* Zr4FeCu3 [P4/mmm]: r2SCAN meta-GGA net moment 0.15 μB per atom
* CaMgCo2Ge2 [P-3m1]: r2SCAN meta-GGA quadrupole coupling size (Mg) 7.97 MHz, highest NQR line (Mg) 2.37 MHz, field gradient Vzz (Co) 3.59 ×10²¹ V/m², field gradient's asymmetry (Co) 0.43, quadrupole coupling size (Co) 36.5 MHz, highest NQR line (Co) 7.67 MHz
* Rh3IrGa4 [P4/mmm]: r2SCAN meta-GGA colour CIELAB (L*) 74, colour CIELAB (a*) -2, colour CIELAB (b*) -1, colour CIELAB (C*) 2
* Nb7B4C4 [Immm]: r2SCAN meta-GGA states at the Fermi level per eV per atom of its element (Nb 4d) 0.33, states at the Fermi level per eV per atom of its element (B 2p) 0.055, states at the Fermi level per eV per atom of its element (C 2p) 0.070